MgO in Fm-3m, B on Mg's site next to Li on Mg's site, charge -1, spin 1/2, about Cs symmetry
functional: HSE06
net unpaired spin on all boron atoms combined: 0.65 electrons
net unpaired spin on all lithium atoms combined: 0.00 electrons
net unpaired spin on all magnesium atoms combined: 0.06 electrons
net unpaired spin on all oxygen atoms combined: 0.29 electrons

hexagonal boron nitride, (O_N + O_N) complex, at the measured lattice, charge -1, spin 1/2, about C1 symmetry
functional: HSE06
net unpaired spin on all boron atoms combined: 0.83 electrons
net unpaired spin on all nitrogen atoms combined: 0.08 electrons
net unpaired spin on all oxygen atoms combined: 0.09 electrons